(0001) surface of 4H-SiC with every top-layer Si atom terminated by a single OH, W atom (in F5W; bonded to 5 F, and to O of the surface) of the adsorbed product of the step O-H* + WF6 → O-WF5* + HF, coverage = 1.02/nm2 | r2SCAN+rVV10 (remark: an idealized termination; the product may have lower forms) | d_min(W–F) 1.83 Å | max. W-F bond distance 1.88 Å | W–O bond length to the surface 1.85 Å | vertical position with respect to the top non-H surface atom prior to adsorption 2.0 Å
amorphous Al2O3 with 7.2 OH per nm², W atom (in F5W; bonded to 5 F, and to O of the surface) of the adsorbed product of the step O-H* + WF6 → O-WF5* + HF, coverage 0.90 per nm² | r2SCAN+rVV10 (remark: one small patch, and a learned potential made the glass; the surface is metastable, as it has a lower form; the product may have lower forms) | d_min(W–F) 1.84 Å | max. W-F bond distance 1.91 Å | W–O bond length to the surface 1.77 Å | vertical position with respect to the top non-H surface atom prior to adsorption 1.0 Å